Compound & Space group & Case & Functional & Remark & Result \\
\hline
polar orthorhombic hafnium oxide & No. 29 & Al-Al pair (Al(Hf)–Al(Hf)), charge -1, spin 1/2, about C1 symmetry, nucleus: Hf with 7 O at 2.05 to 2.31 Å, 3.56 Å from the atom with the most spin & r²SCAN on HSE06 geometries & this charge is never the stable one; the electron may be partly the host's own; the isotropic part lacks core polarization & ¹⁷⁷Hf Fermi contact hyperfine interaction -9.18 MHz; axial part (A∥ − A_iso)/2 of the ¹⁷⁷Hf hyperfine tensor 0.42 MHz \\
perovskite SrZrO3 with 1 Bi and 1 Li both substituting for Sr per 8 formula units & - & Pm-symmetry configuration, lowest in energy of those found, stress σ = 0, pseudocubic directions with c ≥ b ≥ a & r²SCAN+rVV10 & this method missed its lab check; another form of the cell is lower in this method; the cell is polar, so this may be a frozen ferroelectric's response & soft-mode frequency ω_s in the a direction 222 cm⁻¹; soft-mode frequency ω_s in the b direction 213 cm⁻¹; soft-mode frequency along the c axis 56 cm⁻¹; relative contribution of the soft mode to the lattice dielectric constant along a 0.41; soft-mode share of the b-axis lattice permittivity 0.19; soft-mode fraction of the ionic dielectric constant along c 0.30 \\
Ti2AlN (titanium aluminum nitride) & No. 194 & diffusion of interstitial C, direction of highest diffusivity, parallel to the (001) plane, at equilibrium C replaces one N and pushes it off its site & RPBE + harmonic transition-state theory on rescaled r²SCAN geometries and vibrations & not checked against measurements; the lowest interstitial has a host atom off its site, which may take a high barrier to reach; in the undisturbed crystal it would dissolve less, bind to vacancies more strongly and perhaps move faster; reaching this path from the most stable site may cost more & base-10 logarithm of the diffusivity D (m²/s) at 100 °C -31.4; base-10 logarithm of the diffusivity D (m²/s) at 400 °C -20.4; base-10 logarithm of the diffusivity D (m²/s) at 800 °C -15.2; diffusion activation energy Q (from the slope of the Arrhenius plot at 400 °C) 1.84 eV; log10 of the diffusion pre-exponential factor D_0 (m²/s) at 400 °C -6.6 \\
amorphous ternary oxide containing indium and gallium in a mole ratio of 1 to 2 & - & In atom (with a share of the trapped electrons; neighbours O at 2.13, 2.15, 2.16 and 2.18 Å; nearest metal Ga at 2.55 Å; 2.09 Å from the defect) at an O vacancy (charge 0; the missing O was bonded to 2 In and 1 Ga; nearest metals Ga at 1.4 Å, In at 2.1 Å, In at 2.5 Å, Ga at 2.9 Å and Ga at 3.3 Å) & HSE06 on r²SCAN geometries & such values missed their lab check, which had only other elements; a learned potential made the glass; the sign means little, as η is near 1 & QCC C_Q for In-115 -262 MHz; electric field gradient asymmetry parameter 0.98 \\
fluorinated α-Al2O3(1-102) (8.2 nm⁻² terminal F, 8.2 nm⁻² bridging F) & - & surface F atom (bonded to 2 Al; 1.4 Å below the adsorbate-free surface's top heavy atom) beside reacted HfCl4 (split into Cl3Hf (on F) and Cl (on Al)), coverage 0.82 × 10¹⁴ cm⁻² & r²SCAN ΔSCF on r²SCAN+rVV10 geometries & its lab check passed, but had no case like this; the surface is metastable, as it has a lower form; other products may be lower & F 1s BE (vs. E_vac of the adsorbate-free surface, one-point calibration to experiment) 695.32 eV \\
bare (111)-oriented palladium surface & - & C atom (in CH3; bonded to 3 H, and to Pd of the surface; one of 2 alike) of reacted InMe3 (split into CH3In (on Pd) and 2 × CH3 (on Pd)), coverage 0.95 × 10¹⁴ cm⁻² & r²SCAN+rVV10 & other products may be lower & interatomic distance between bonded C and H atoms 1.09 Å; distance from adsorbate C to the bonded surface Pd atom 2.03 Å; vertical distance above the highest heavy atom of the adsorbate-free surface 2.2 Å \\
AlN (aluminum nitride) & - & Sc-N pair (Sc(Al)–N(i)), lowest-energy configuration for each charge state & DD-r²SCAN & not checked against measurements & lowest principal elastic dipole moment at charge +1 and E_F = E_v (positive sign: defect expands the lattice) 20.6 eV; P_2 (principal elastic dipole components ordered P_1 ≤ P_2 ≤ P_3, positive = expansive), q = +1, E_F = E_VBM 20.7 eV; maximum eigenvalue of the elastic dipole tensor P_ij for q = +1 and E_F = E_VBM (positive = expansive) 31.9 eV \\
inward transport of atomic carbon at the NiAl (100) facet terminated by aluminum & - & 1.5 × 10¹⁴ C atoms/cm², migration from the most favorable site no deeper than 2.15 Å to the most favorable one 2.15–4.3 Å deep & RPBE on rescaled rev-vdW-DF2 geometries & not checked against measurements; a host atom moved far off its site; metastable, as a structure with a displaced host atom lies lower; not the effective barrier, as the route passes a lower minimum that would trap the atom & saddle-point energy relative to the initial site, ZPE not included 0.66 eV \\